| Crystal | Space group | Method | Enthalpy of mixing ΔH_mix from the Ama2 end members Sr2SnS4 and Ba2SnS4 [meV atom⁻¹] |
|---|---|---|---|
| BaSrSnS4 | Ama2 | BEEF-vdW | -2.594 |